Computed values

r²SCAN gives CaGa2SnO6 (space group No. 146) a formation energy of -2.23 eV/atom.
r2SCAN+rVV10 gives C17H16O2S (space group P-1) a formation energy of -0.11 eV/atom.
r2SCAN+U+rVV10 gives Ni(OH)Cl (space group No. 160) a formation energy of -1.11 eV/atom.
r2SCAN+rVV10 gives AgZrBr6 (space group No. 12) a formation energy of -1.07 eV/atom.
r²SCAN predicts that Li4AlTcO6 (space group No. 5) has a formation energy of -2.30 eV/atom.
r²SCAN gives YTa2Si2 (space group No. 139) a formation energy of -0.69 eV/atom.
r2SCAN+U gives RbPbCuF6 (space group No. 74) a formation energy of -2.28 eV/atom.
r²SCAN gives Y3RuRh2 (space group No. 65) a formation energy of -0.71 eV/atom.
r²SCAN predicts that ScPt6Cu5 (space group P2/m) has a formation energy of -0.43 eV/atom.
r²SCAN predicts that Hf6IrIn2 (space group P-62m) has a formation energy of -0.41 eV/atom.
r²SCAN gives Ag3CmS3 (space group No. 148) a formation energy of -0.87 eV/atom.
r²SCAN gives VRuAu (space group No. 129) a formation energy of -0.15 eV/atom.